Calculated properties

A regular Si-Si bond with added F (charge -1; 0.4 Å into the Si from the interface; nearest its centre are Si at 0.7 Å, O at 1.1 Å and O at 1.9 Å) in a stack of atomistic model 3 of SiO2 on the (001) surface of silicon was studied in PBEsol on HSE06 geometries (remark: atoms' shifts narrowly missed their lab check; one small model of the interface; the passivant doesn't stay bonded at the defect; the named bond stays whole, and another breaks), where its defect-induced initial-state O 1s core-level shift for one atom 6.2 Å from the defect center equals -0.18 eV and its defect-induced initial-state Si 2p core-level shift for one atom 6.5 Å from the defect center equals -0.46 eV.

Interstitial H (charge +1; at the interface; nearest its centre are H at 0.0 Å, O at 1.0 Å and O at 1.5 Å) in a stack of amorphous SiO2 on amorphous InGaZnO4 was studied in PBEsol on HSE06 geometries (remark: atoms' shifts narrowly missed their lab check; one small model of the interface; includes a wider rearrangement of the stack), where its defect-induced initial-state O 1s core-level shift for one atom 1.0 Å from the defect center equals 0.56 eV, its defect-induced initial-state O 1s core-level shift for one atom 1.5 Å from the defect center equals 1.26 eV, its defect-induced initial-state Si 2p core-level shift for one atom 2.2 Å from the defect center equals 0.30 eV, its defect-induced initial-state O 1s core-level shift for one atom 2.6 Å from the defect center equals 0.34 eV, its defect-induced initial-state Si 2p core-level shift for one atom 2.6 Å from the defect center equals 0.74 eV and its defect-induced initial-state O 1s core-level shift for one atom 2.7 Å from the defect center equals 0.52 eV.